DFT results

Task: estimate the r²SCAN result for antifluorite diberyllium boride.
Answer: ΔEf 0.1 eV per atom
When it is measured, the formation enthalpy is -16.7 kcal/mol (298 K).

Q: What does r²SCAN+rVV10 give for Ba2MnInSe5 (Cmc21)?
A: The ΔEf is -1.4 eV per atom.